compound, space group, system, method, remark, most stable charge state at the dislocation core with the Fermi level at mid-gap [e], "stable q (bulk site, EF − EV = Eg/2) [e]", (+1/0) transition level above the bulk valence band maximum for the defect at the dislocation core [eV], (0/-1) transition level above the bulk valence band maximum for the defect at the dislocation core [eV], bulk defect level (+1/-1) above Ev [eV]
cubic silicon, "Fd-3m, #227", "Au interstitial at the Lomer dislocation, Burgers vector 1/2⟨110⟩, line along ⟨110⟩, glide plane (001), core structure: 5/7 ring, one defect per 15.4 Å of line", HSE06 on r2SCAN geometries, not checked against measurements; the crystal between the cell's cores is strongly sheared, 0.00, 1, 0.57, 0.68, 0.95